Task: estimate the r2SCAN+rVV10 result for the (110) facet of tetragonal BeCN₂ (No. 122).
Answer: E_surf 0.47 J/m^2

Q: What does r2SCAN+rVV10 give for the (0001) facet of hexagonal Rb₂HgP (No. 194)?
A: The E_surf is 0.24 J/m^2.